Q: What does DFT (LDA) give for the (010) surface plane of CaMg2S3 [Immm, #71] (8.1 Å film)?
A: The conduction band minimum below the vacuum level is 2.51 eV.

Task: estimate the BEEF-vdW result for a neutral Zn vacancy in ZnPo [F-43m] (32-atom cell).
Answer: calculated energy gap between occupied and unoccupied states 0.000 eV